Crystal & Symmetry & System & Theory & Remark & Vacuum work function [eV] \\
\hline
monoclinic intermetallic CaMg3Zn(001) slab & P2_1/m & 7.8 Å film & PBEsol & - & 3.16 \\
Mg2NbIr & F-43m & (110) surface, 9.0 Å film & r2SCAN+rVV10 & - & 4.03 \\
Sr2Pd2Bi3 & - & (100) film, about 11 Å thick (on the ordered crystal's own axes), with P for the outermost Bi & TM & doubtful & 2.93 \\
monoclinic lanthanum platinum germanide La3Pt2Ge4(010) slab & C2/m & 6.5 Å film & HSE06 & - & 3.79 \\
orthorhombic intermetallic Sc2Ru3Al(010) slab & Cmmm & 6.6 Å film & LDA & - & 4.14 \\
ZrTi3Nb3 & - & (001) film, about 15 Å thick (on the ordered crystal's own axes), with Hf for the outermost Zr & r2SCAN & - & 3.38 \\
rhombohedral intermetallic La4AuAg2Ga(11-20) slab & R-3m & 7.9 Å film & r2SCAN & - & 3.10 \\
rhombohedral hafnium tin sulfide HfSnS2(10-10) slab & R-3m & 10.0 Å film & r2SCAN+SOC & - & 4.46 \\
tetragonal intermetallic SrAg2Zn2(100) slab & P4/nmm & 4.5 Å film & HSE06 & doubtful & 3.36 \\
rhombohedral Ge3Te4 & R-3m & 2D form, 2 layers & BEEF-vdW & - & 5.10 \\
hexagonal plutonium chloride PuCl3(0001) slab & P6_3/m & 8.3 Å film & MS0 & doubtful & 5.27 \\
tetragonal yttrium tantalum nitride Y4TaN5(110) slab & I4 & 21.1 Å film & HSEsol & - & 2.61 \\